Simulation summary

Within r2SCAN meta-GGA, LiNi2AlO4 (Cmmm, No. 65) is found to have a ΔH_f of -2.1 eV/atom.

Within r2SCAN meta-GGA, B2 CaO is found to have a D_calc of 3.81 g/cm³ and an E_compound − E_competing phases of 477 meV/atom. As measured, CaO (cubic, Fm-3m) has a density of 3.4 g/cm³ (293 K).

Within HSE06 with spin-orbit coupling, CuAlTe2 (I-42d) is found to have an energy gap E_g from the HSE06 hybrid functional with spin–orbit interaction of 2.09 eV, a spin-orbit split-off energy Δ_SO (HSE06) of 0.691 eV, a HSE06 spin splitting at the valence band maximum of 2 meV, a Rashba parameter at the valence band maximum (HSE06) of 0.14 eV Å, a fraction of the valence-band-edge spin texture along a single axis (HSE06) of 50 % and a HSE06-calculated overall uniaxial share of spin polarisation at the valence band edge of 50 %. In experiments on it, the band gap is 2.06 eV (chalcopyrite, 300 K).

Zr2CoP (P21/m, No. 11) (non-spin-polarized) was studied in r2SCAN meta-GGA, where its D_calc equals 6.81 g/cm³, its cohesion energy equals 5.83 eV/atom and its density of states at the Fermi energy equals 0.717 per eV per atom.

Ba5Au4P5 (R-3m, No. 166) (non-spin-polarized) was studied in DFT (PBE), where its D_calc equals 7.04 g/cm³, its cohesion energy equals 3.69 eV/atom and its density of states at the Fermi energy equals 0.51 per eV per atom.

Cs10Ag5F16 (I4/m) was studied in HSE06 hybrid DFT, where its E_g^HSE06 equals 1.79 eV.

Within DFT (PBE), Lu4O4SeS (P2/c) is found to have a calculated minimum direct band gap of 2.61 eV.

Within r2SCAN meta-GGA, CaC4O4 (I41/amd, No. 141) is found to have a D_calc of 2.08 g/cm³, an E_compound − E_competing phases of 352 meV/atom and a cohesion energy of 6.11 eV/atom.

Fe3Cr5O12 (R3, No. 146) was studied in r2SCAN meta-GGA, where its D_calc equals 5.26 g/cm³, its E_compound − E_competing phases equals 23 meV/atom and its cohesion energy equals 5.41 eV/atom.

Within r2SCAN meta-GGA, hollandite KRu4O8 is found to have a ΔH_f of -1.3 eV/atom.

MoReOsAl (F-43m, No. 216) was studied in r2SCAN meta-GGA, where its mean atomic volume equals 14 Å3/atom.

Within DFT (PBE), CeHfGeH (P4/nmm, No. 129) is found to have a mean atomic volume of 18 Å3/atom.